TiN(111) covered by 2/3 ML O + 1/3 ML OH, both on the N sites that continue the bulk lattice, surface O atom (bonded to 3 Ti, and to In of the adsorbate; level with the adsorbate-free surface's top heavy atom; one of 2 alike) beside the adsorbed product of the step O-H* + InMe3 → O-InMe2* + CH4, surface concentration Γ = 1.08 nm⁻² by r2SCAN+rVV10 (remark: an idealized termination; the product may have lower forms) → d_min(O–Ti) 2.05 Å, longest O–Ti bond length 2.07 Å, O–In bond length to the adsorbate 2.25 Å